According to DFT (PBEsol), ordered Zr1.5Ti1.5TaN (#69) (remark: doubtful: the cell and its end members may not have kept one structure) has an E_mix (ref. Ti3TaN and Zr3TaN, both Pm-3m) of 19.41 meV per atom.